DFT results

[r2SCAN+U and HSE06] rhombohedral In3CrF6 (space group R-3): high-frequency dielectric constant ε_∞ = 5.11, ε_0 − ε_∞ = 24.8, optical index n = 2.26, birefringence δ = 0.276, below-gap reflectance = 0.149, electronic polarizability volume = 22.7 Å³ per formula unit
[r2SCAN and r2SCAN+rVV10] MgCdTe2 (space group I-42d): maximum polar-mode LO frequency ω_LO = 273 cm-1